* the reaction Si2H6* + I* → SiH3SiH2* + HI* on Si-terminated TaSi2(10-12) precovered with 6.5 I per nm², 1.53 nm² cell: harmonic transition-state theory on r2SCAN+rVV10//rev-vdW-DF2 (remark: the same calculation in rev-vdW-DF2 missed its lab check on clean surfaces' barriers; the surface itself rearranges; an adsorbed state may be short-lived; the barrier may be too high, as the path starts above the reactants' lowest state; the layer rearranges into a higher form than its reference, and a lower one may exist; the search may have missed a lower arrangement of the layer; only an estimate, as no saddle converged) log10 of the forward rate coefficient in s⁻¹ per surface site at 200 °C, for unit coverages of the reactants -19.4, log10 of the forward rate coefficient in s⁻¹ per surface site at 300 °C, for unit coverages of the reactants -14.3, log10 of the forward rate coefficient in s⁻¹ per surface site at 400 °C, for unit coverages of the reactants -10.6, log10 of the reverse rate constant in s⁻¹ at 300 °C, per site at unit coverages -7.5
* rs-Al₀.₇₅Sc₀.₂₅N with 16.7 cation% In, relaxed lattice parameters and positions (zero stress), one Al₂₈Sc₁₂In₈N₄₈ SQS, no configurational averaging: DFT-PBEsol (remark: not checked against measurements) a-axis lattice parameter 4.283 angstrom
* dissociation of adsorbed CH₂CNH into CH₂CN* and H* on Si-terminated CoSi₂(111): harmonic transition-state theory on RPBE//rev-vdW-DF2 log₁₀ of the forward rate constant k_f (s⁻¹) at 200 °C -1.5, log₁₀ of the forward rate constant k_f (s⁻¹) at 300 °C 1.0, log₁₀ of the forward rate constant k_f (s⁻¹) at 400 °C 2.8, log10 of the reverse rate constant in s⁻¹ at 300 °C, per site at unit coverages 4.6, log10 of the reaction probability per gas-surface collision at 300 °C -6.4
* amorphous HfO2 with 6.7 OH per nm², full inhibitor layer of imidazole (bound by imidazole + OH* → C3H3N2* + H2O), 1.19 nm² cell, 3.3 molecules per nm²: r2SCAN+rVV10 (remark: one patch of a glass that a learned potential made; some protons have moved; the full layer is unfavourable at 200 °C and 100 Pa) A_vdW/A_surface, with A_vdW the area covered by the molecules' van der Waals spheres 0.64, diameter of the largest opening between the molecules 4.7 angstrom, mean h_top of the molecules, measured from the surface 2.6 angstrom
* Mo(CO)₆ adsorbed on the Si-terminated (101̄1) surface of hexagonal MoSi₂: detailed balance with unit sticking on optB88-vdW//rev-vdW-DF2 (remark: the same calculation in rev-vdW-DF2 missed its lab check on binding energies) log10 of the desorption rate constant in s⁻¹ at 200 °C 11.2, log10 of the desorption rate constant in s⁻¹ at 300 °C 12.0, log10 of the desorption rate constant in s⁻¹ at 400 °C 12.6
* AlN(0001̄)-(2×2)-Al_ad, clean surface, reaction Ga(C2H5)3(g) → Ga(C2H5)2* + C2H5* (dissociative adsorption; Ga(C2H5)2 goes to the N rest atom and C2H5 to the Al adatom) at an adatom and the nearest rest atom (bare Al and bare N), surface supercell of 1.00 nm²: r2SCAN+rVV10 ZPE correction to the activation barrier, relative to the adsorbed state -0.02 eV, zero-point correction to E_TS, with the separated reactants as the zero of energy -0.05 eV, ZPE shift of the initial-state adsorption energy (before reaction) -0.03 eV, ZPE(product) − ZPE(separated reactants) -0.02 eV
* Ru2Al3 [I4/mmm]: DFT-HSE06 (remark: not checked against measurements) specific Sharvin conductance, (001) plane 0.289 ×10¹⁵ S/m², specific Sharvin conductance, (100) plane 0.483 ×10¹⁵ S/m², specific Sharvin conductance, (110) plane 0.504 ×10¹⁵ S/m², specific Sharvin conductance, (101) plane 0.476 ×10¹⁵ S/m², specific Sharvin conductance, (111) plane 0.501 ×10¹⁵ S/m², ballistic conductance per area, mean over all planes 0.436 ×10¹⁵ S/m²
* 4H-SiC [P63mc], vacancy of C, 4H polytype, charge 0, on the C site with 4 Si at 1.89 Å: DFT-r2SCAN (remark: such values missed their lab check; the frozen core may make Si's shifts 10 to 20% too large) initial-state Si 2p BE shift vs. pristine bulk (one atom at 1.8 Å from the defect center, lower-valued of 2 distinct environments there) 0.12 eV, Si 2p BE shift vs. defect-free bulk in the initial-state approximation (single atom 1.8 Å from the defect centre, higher-valued of 2 environments at this distance) 0.18 eV, Si 2p binding-energy shift from the defect-free crystal in the initial-state approximation (average of 2 atoms 1.9 Å from the defect center) 0.17 eV, Si 2p binding-energy shift from the defect-free crystal in the initial-state approximation (average of 2 atoms 4.7 Å from the defect center) 0.20 eV
* reduced-density amorphous InGaZnO₄ (ρ = 5.24 g cm⁻³), O atom (bonded to 1 In and 3 Zn; to 2 In and 1 Zn without the defect; 2.52 Å from the defect) at an O vacancy (charge +2; the missing O was bonded to 1 Ga and 2 Zn; nearest metals Zn at 2.1 Å, Zn at 3.1 Å, Zn at 3.3 Å, Zn at 3.4 Å and In at 3.4 Å): HSE06 on r2SCAN geometries (remark: such values missed their lab check; a learned potential made the glass; includes a lasting rearrangement of the glass; the sign means little, as η is near 1) oxygen-17 quadrupolar coupling C_Q 3.62 MHz
* gas-phase ligand exchange Pt(MeCp)(CH3)3 + Zn(C2H5)2 → Pt(C2H5)(MeCp)(CH3)2 + Zn(C2H5)(CH3): ωB97X-D3(BJ) Δ‡S at 298 K and 1 bar (singlet PES, referenced to separated reactants) -225.5 J/(mol K), zero-point energy correction to the activation enthalpy from separated reactants (singlet pathway) 3.4 kJ/mol
* gas-phase dissociative electron attachment e⁻ + Ge(OEt) → Ge⁻ + OEt: ωB97M-V//ωB97X-D3(BJ) (remark: not checked against measurements; a structure keeps a stray imaginary mode) reaction threshold energy from thermochemistry at 0 K 2.45 eV
* the gas-phase dissociative ionization e⁻ + ZrF(NH2) → Zr(NH2)⁺ + F + 2 e⁻: r2SCAN-D4//ωB97X-D3(BJ) (remark: not checked against measurements; a ground state's spin is unsure) reaction threshold energy from thermochemistry at 0 K 12.74 eV